HSE run on Pd2 Ti1 in I4/mmm, #139, Na_Ti, 1 in every 9 substituted finished: DOS near EF (about ±0.4 eV) = 0.471 states/eV per atom
GGA-PBEsol run on C3 N1 Ti2 V2 in R-3m, #166, neutral vanadium antisite on the Ti site, 32-atom host supercell finished: DOS near EF (about ±0.4 eV) = 0.451 states/eV per atom
r²SCAN run on Ni7Zn3 in C2/m, Al substituting for Ni (site 2 of 4), 14.3% Al finished: DOS near EF (about ±0.4 eV) = 0.748 states/eV per atom, spin polarization around the Fermi energy = -13.23 %, net μ_spin per cell = 0.455 μ_B, maximum local spin moment = 0.167 μ_B
optB88-vdW run on Ag1 Ca2 Cu1 La2 Pd2 in Cm, #8 finished: DOS near EF (about ±0.4 eV) = 0.693 states/eV per atom, E_mix (ref. CaLaPdCu and CaLaPdAg, both Amm2) = 3.623 meV/atom